Simulation summary

C8H6O5Zn (C2/c, #15) by r²SCAN+rVV10 -> calculated derivative of the smallest direct gap with respect to ln V 4.99 eV, bulk modulus of elasticity 18.4 GPa
Ca-In-Al compound Ca8InAl2 (Immm, #71) by r²SCAN -> average QTAIM charge of Ca 1.17 e, average QTAIM charge of In -3.11 e, average QTAIM charge of Al -3.14 e